First-principles data

Task: estimate the r2SCAN+rVV10 result for Sr2HfGeO6 [P63/mmc].
Answer: enthalpy of formation -3.12 eV per atom

Q: What does r2SCAN+rVV10 give for Cu2SrO3 [Cmmm, no. 65]?
A: The mass density is 5.60 g/cc, the decomposition energy ΔEd (compound minus competing phases) is 8 meV atom⁻¹ and the cohesive energy Ec is 4.71 eV per atom.

Q: What does r²SCAN give for CrScP [P4/nmm, no. 129]?
A: The maximum local magnetic moment is 2.92 μB, the net magnetization is 0.00 T, the magnitude of the spin polarization at the Fermi level is 0.0 % and the energetic preference for ferromagnetism over the lowest-lying alternative ordering is -392 meV per magnetic atom.

Task: estimate the GGA-PBE result for OsNi4Ta4B2 [Cmmm, no. 65].
Answer: volume per atom 12.7 Å³ per atom